Calculated properties

transition-state theory on rev-vdW-DF2//r2SCAN+rVV10 run on wurtzite CoO(0001) with 5.7 bridging OH per nm² (a model of cobalt's native oxide), reaction C4H9O3P* + H* → C4H10 + O3P* at a full inhibitor layer of butylphosphonic acid (bound by BuPO3H2 → PC4H10O3* + H*; 2.8 per nm²), 1.40 nm² cell (remark: r2SCAN+rVV10 missed its lab check on layers' densities and losses; a product that is written as adsorbed lies loose; other bonds change too; this method nearly closes the oxide's gap) finished: log10 of the reverse rate constant in s⁻¹ at 250 °C = -3.2, E_a for desorption of the gaseous product (Arrhenius, 250 °C) = 0.34 eV, log10(k_des/s⁻¹) of the gaseous product at 250 °C = 12.9
transition-state theory on rev-vdW-DF2//r2SCAN+rVV10 run on pristine Cu(111), reaction [C2H3O2]* + HfCp2Me2 → Me* + [C2H3O2]Hf(C5H5)2Me* (HfCp2Me2 = bis(cyclopentadienyl)dimethylhafnium) at a full inhibitor layer of acetic acid (bound by AcOH → C2H3O2* + ½ H2; 6.7 per nm²), cell footprint 1.48 nm², gas pressure set to 10 Pa (remark: not checked against measurements; a product has no bond to the surface, and might desorb; with estimated vibrations) finished: log10 of the reverse rate constant in s⁻¹ at 250 °C = -8.2
transition-state theory on ωB97M-V//r2SCAN+rVV10 run on amorphous Al2O3 with 7.2×10¹⁴ OH/cm², reaction O-H* + Ru(C6H6)(chd) → O-Ru(C6H6)(chd·H)* (Ru(C6H6)(chd) = (benzene)(1,3-cyclohexadiene)ruthenium), cell footprint 1.11 nm², gas pressure set to 10 Pa (remark: r2SCAN+rVV10 missed its lab check on sticking probabilities; a lower path may exist; one patch of a glass that a learned potential made; other bonds change too; the slab has a lower form) finished: log10 of the reverse rate constant in s⁻¹ at 250 °C = 3.7
transition-state theory on r2SCAN+rVV10 run on bare Mo(110), reaction CH3O3S* → CH3O2S* + O* at a full inhibitor layer of methanesulfonic acid (bound by MeSO3H → CH3SO3* + ½ H2; 5.9 per nm²), 1.54 nm² cell (remark: this method missed its lab check on layers' densities and losses; the products may lie far above their lowest places; with estimated vibrations) finished: log10 of the reverse rate constant in s⁻¹ at 250 °C = 4.4
transition-state theory on ωB97M-V//r2SCAN+rVV10 run on amorphous HfO2 with 6.7×10¹⁴ OH/cm², reaction O-H* + HfI4 → O-HfI3* + HI at a full inhibitor layer of bis(dimethylamino)dimethylsilane (bound by SiMe2(NMe2)2 + H* → SiC4H12N* + C2H7N; 1.7 per nm²), less one molecule per cell,, cell footprint 1.19 nm², gas pressure set to 10 Pa (remark: not checked against measurements; from a constrained structure, not a true saddle; one patch of a glass that a learned potential made; other bonds change too; the top may be a constrained point on the way into the layer; with estimated vibrations) finished: log10 of the reverse rate constant in s⁻¹ at 250 °C = 2.0
transition-state theory on r2SCAN+rVV10 run on clean NiSi(010) (Pnma setting, b the shortest axis), reaction C4H9S* → C4H9* + S* at a full inhibitor layer of butanethiol (bound by BuSH → C4H9S* + H*; 4.4 per nm²), in-plane cell area 1.13 nm² (remark: this method missed its lab check on layers' densities and losses; a lower path may exist; the products may lie far above their lowest places; the slab has a lower form; with estimated vibrations) finished: log10 of the reverse rate constant in s⁻¹ at 250 °C = 9.3
transition-state theory on optB88-vdW//r2SCAN+rVV10 run on bare cubic TaN(100), distorted, reaction HfCp(NMe2)3 → Hf(C5H5)(NMe2)2* + NMe2* (HfCp(NMe2)3 = (cyclopentadienyl)tris(dimethylamido)hafnium), cell footprint 1.54 nm², gas pressure set to 10 Pa (remark: r2SCAN+rVV10 missed its lab check on sticking probabilities; a structure isn't fully relaxed; its electronic state is in doubt; the ideal slab's distortion is peculiar to this cell) finished: log10 of the reverse rate constant in s⁻¹ at 250 °C = 2.6, decadic logarithm of the reaction probability per incident molecule at 250 °C = 0.0
transition-state theory on r2SCAN+rVV10 run on clean TiN (100) facet, reaction [C3H4F3S]* + MoCl5 → Cl* + [C3H4F3S]MoCl4 at a full inhibitor layer of CF3C2H4SH (bound by CF3C2H4SH → C3H4SF3* + ½ H2; 5.6 per nm²), less one molecule per cell,, cell footprint 1.78 nm², gas pressure set to 10 Pa (remark: not checked against measurements; from a constrained structure, not a true saddle; in the adsorbed product the ligand only bridges to the surface; other bonds change too; the top may be a constrained point on the way into the layer; with estimated vibrations) finished: log10 of the reverse rate constant in s⁻¹ at 400 °C = -3.1
transition-state theory on r2SCAN+rVV10 run on a-WO3 surface (4.1 OH nm⁻²) representing the native oxide of tungsten, reaction O-H* + MoCl5 → O-MoCl4* + HCl at a full inhibitor layer of acetic acid (bound by AcOH + OH* → C2H3O2* + H2O; 3.4 per nm²), cell footprint 1.46 nm², gas pressure set to 10 Pa (remark: not checked against measurements; a product has no bond to the surface, and might desorb; a surface atom is drawn up, over an unknown barrier; an unconfirmed saddle; may be too low, as electrons probably enter the slab's coarsely sampled conduction band; one patch of a glass that a learned potential made; with estimated vibrations) finished: log10 of the reverse rate constant in s⁻¹ at 400 °C = 2.4
transition-state theory on rev-vdW-DF2//r2SCAN+rVV10 run on pristine Ir(111), reaction Ru(tmm)(CO)3 → C7H5O3Ru* + H* (by C-H scission; Ru(tmm)(CO)3 = tricarbonyl(trimethylenemethane)ruthenium) at a full inhibitor layer of aniline (bound by aniline → aniline*; 1.3 per nm²), cell footprint 1.59 nm², gas pressure set to 10 Pa (remark: not checked against measurements; other bonds change too; with estimated vibrations) finished: log10 of the reverse rate constant in s⁻¹ at 250 °C = 9.2, decadic logarithm of the reaction probability per incident molecule at 250 °C = 0.0
transition-state theory on rev-vdW-DF2//r2SCAN+rVV10 run on pristine Co(0001), reaction C2H3O2* + H2 → AcOH + H* at a full inhibitor layer of acetic acid (bound by AcOH → C2H3O2* + ½ H2; 6.8 per nm²), cell footprint 1.47 nm², gas pressure set to 10 Pa (remark: r2SCAN+rVV10 missed its lab check on layers' densities and losses) finished: log10 of the reverse rate constant in s⁻¹ at 250 °C = 9.8, decadic logarithm of the reaction probability per incident molecule at 250 °C = -5.0
transition-state theory on optB88-vdW//r2SCAN+rVV10 run on bare W(110), reaction MoOF4 → MoOF3* + F* at a full inhibitor layer of butanethiol (bound by BuSH → C4H9S* + ½ H2; 6.1 per nm²), 1.48 nm² cell, gas at 10 Pa (remark: not checked against measurements; from a constrained structure, not a true saddle; the top may be a constrained point on the way into the layer; with estimated vibrations) finished: log10 of the reverse rate constant in s⁻¹ at 400 °C = -5.9, decadic logarithm of the reaction probability per incident molecule at 400 °C = -10.6
transition-state theory on ωB97M-V//r2SCAN+rVV10 run on β-phase Si3N4 (0001) facet with areal densities [Cl] = 6.0 nm⁻² and [NH] = 6.0 nm⁻², reaction HfCl4 → HfCl4 (which only trades Cl with the surface, and is left with no bond to it), cell footprint 1.50 nm², gas pressure set to 10 Pa (remark: r2SCAN+rVV10 missed its lab check on sticking probabilities; a product has no bond to the surface, and might desorb) finished: log10 of the reverse rate constant in s⁻¹ at 250 °C = -4.3
transition-state theory on r2SCAN+rVV10 run on La2O3(0001) (hexagonal, hydroxylated, 10.0 OH/nm²), reaction O-H* + Hf(NMe2)4 → O-Hf(NMe2)3* + HNMe2 (Hf(NMe2)4 = tetrakis(dimethylamido)hafnium), cell footprint 1.20 nm², gas pressure set to 10 Pa (remark: this method missed its lab check on sticking probabilities; a lower path may exist; other bonds change too; the slab has a lower form; the surface has many forms, and lower ones may exist) finished: log10 of the reverse rate constant in s⁻¹ at 250 °C = 7.9, decadic logarithm of the reaction probability per incident molecule at 250 °C = 0.0
transition-state theory on rev-vdW-DF2//r2SCAN+rVV10 run on hydroxylated w-ZnO(0001) with 5.6 bridging OH nm⁻², reaction C6H6N* + H* → aniline at a full inhibitor layer of aniline (bound by aniline + OH* → C6H6N* + H2O; 4.9 per nm²), in-plane cell area 1.44 nm² (remark: r2SCAN+rVV10 missed its lab check on layers' densities and losses; the polar slab has an unscreened field) finished: log10 of the reverse rate constant in s⁻¹ at 250 °C = 6.0, E_a for desorption of the gaseous product (Arrhenius, 250 °C) = 0.56 eV, log10(k_des/s⁻¹) of the gaseous product at 250 °C = 12.4
transition-state theory on r2SCAN+rVV10 run on Ru(0001), with a quarter layer of O in hcp hollows (2×2), reaction Hf(NMe2)4 → C8H23HfN4* + H* (by C-H scission, on the surface's metal atoms; Hf(NMe2)4 = tetrakis(dimethylamido)hafnium) at a full inhibitor layer of aniline (bound by aniline → C6H6N* + ½ H2; 4.0 per nm²), 1.76 nm² cell, gas at 10 Pa (remark: not checked against measurements; a product has no bond to the surface, and might desorb; with estimated vibrations) finished: log10 of the reverse rate constant in s⁻¹ at 250 °C = 8.1
transition-state theory on HSE06-D3(BJ)//r2SCAN+rVV10 run on GaN(0001) with θ(OH) = 0.75 and θ(H2O) = 0.25 per top-layer Ga atom, reaction O-H* + MoCl5 → O-MoCl4* + HCl, cell footprint 1.05 nm², gas pressure set to 10 Pa (remark: r2SCAN+rVV10 missed its lab check on sticking probabilities; a higher saddle may lie on the way; a lower, reacted state exists; other bonds change too; the polar slab has an unscreened field; the slab has a lower form) finished: log10 of the reverse rate constant in s⁻¹ at 250 °C = 6.0, decadic logarithm of the reaction probability per incident molecule at 250 °C = 0.0
transition-state theory on rev-vdW-DF2//r2SCAN+rVV10 run on clean CoSi2(111) terminated by a Si-Co-Si trilayer, reaction Hf(NMe2)4 → C8H23HfN4* + H* (by C-H scission; Hf(NMe2)4 = tetrakis(dimethylamido)hafnium) at a full inhibitor layer of butanethiol (bound by BuSH → C4H9S* + H*; 3.6 per nm²), less one molecule per cell,, cell footprint 1.10 nm², gas pressure set to 10 Pa (remark: not checked against measurements; other bonds change too; with estimated vibrations) finished: log10 of the reverse rate constant in s⁻¹ at 250 °C = 7.5
transition-state theory on HSE06-D3(BJ)//r2SCAN+rVV10 run on Cu2O(100) with 5.6 bridging OH per nm² (a model of copper's native oxide), carrying the product of O-H* + CoCp2 → O-Co(C5H5)* + CpH, reaction Co(C5H5)* + H2 → CoH(C5H5)* + H* (with that H on an atom that held the fragment), cell footprint 1.43 nm², gas pressure set to 10 Pa (remark: not checked against measurements; a spin crossing wasn't calculated; the precursor's own reaction is doubtful) finished: log10 of the reverse rate constant in s⁻¹ at 250 °C = 1.9
transition-state theory on rev-vdW-DF2//r2SCAN+rVV10 run on amorphous MoO3 with 4.1 OH per nm² (a model of molybdenum's native oxide), reaction Ru(EtCp)2 → C14H17Ru* + H* (by C-H scission; Ru(EtCp)2 = bis(ethylcyclopentadienyl)ruthenium) at a full inhibitor layer of bis(dimethylamino)dimethylsilane (bound by SiMe2(NMe2)2 + H* → SiC4H12N* + C2H7N; 2.0 per nm²), less one molecule per cell,, 1.46 nm² cell, gas at 10 Pa (remark: not checked against measurements; from a constrained structure, not a true saddle; one patch of a glass that a learned potential made; with estimated vibrations) finished: log10 of the reverse rate constant in s⁻¹ at 250 °C = 6.2